{"compound": "NaBeSb", "space_group": "P63/mmc", "system": "partner: Mg(0001), face: (1 1 0)", "method": "r2SCAN+rVV10", "work of adhesion to Mg(0001) by r2SCAN+rVV10 [J/m²]": 0.95}
{"compound": "NaPd4Zn8", "space_group": "I4/mmm", "system": "partner: Mg(0001), face: (1 1 0)", "method": "r2SCAN+rVV10", "work of adhesion to Mg(0001) by r2SCAN+rVV10 [J/m²]": 1.82}
{"compound": "As7In8Sb", "space_group": "F-43m", "method": "r2SCAN+rVV10", "work of adhesion to Mg(0001) by r2SCAN+rVV10 [J/m²]": 1.03, "wetting ratio with Mg(0001) by r2SCAN+rVV10": 0.728}
{"compound": "MgZn3Te4", "space_group": "I-42m", "method": "r2SCAN+rVV10", "work of adhesion to Mg(0001) by r2SCAN+rVV10 [J/m²]": 0.63, "energy of the interface with Mg(0001) by r2SCAN+rVV10 [J/m²]": 0.51, "wetting ratio with Mg(0001) by r2SCAN+rVV10": 0.447}
{"compound": "Os2PrSi2", "space_group": "I4/mmm", "system": "partner: Mg(0001)", "method": "r2SCAN+rVV10", "work of adhesion to Mg(0001) by r2SCAN+rVV10 [J/m²]": 2.06, "wetting ratio with Mg(0001) by r2SCAN+rVV10": 1.458}
{"compound": "O3Sr2Y", "space_group": "Immm", "system": "partner: Mg(0001), face: (0 1 0)", "method": "r2SCAN+rVV10", "work of adhesion to Mg(0001) by r2SCAN+rVV10 [J/m²]": 1.30, "wetting ratio with Mg(0001) by r2SCAN+rVV10": 0.92, "energy of the interface with Mg(0001) by r2SCAN+rVV10 [J/m²]": -0.02}
{"compound": "Hf2InTc", "space_group": "P4/mmm", "method": "r2SCAN+rVV10", "work of adhesion to Mg(0001) by r2SCAN+rVV10 [J/m²]": 1.73}
{"compound": "Dy3Hg3Pd2", "space_group": "P-62m", "method": "r2SCAN+rVV10", "work of adhesion to Mg(0001) by r2SCAN+rVV10 [J/m²]": 1.80, "wetting ratio with Mg(0001) by r2SCAN+rVV10": 1.272}
{"compound": "AlLa2Sb4", "space_group": "P-4m2", "system": "partner: Mg(0001), face: (0 0 1)", "method": "r2SCAN+rVV10", "work of adhesion to Mg(0001) by r2SCAN+rVV10 [J/m²]": 1.19, "wetting ratio with Mg(0001) by r2SCAN+rVV10": 0.838}
{"compound": "La3Ni4P4", "space_group": "Immm", "method": "r2SCAN+rVV10", "work of adhesion to Mg(0001) by r2SCAN+rVV10 [J/m²]": 1.72}
{"compound": "Ga4GeSb2Se", "space_group": "I-42m", "method": "r2SCAN+rVV10", "work of adhesion to Mg(0001) by r2SCAN+rVV10 [J/m²]": 1.03}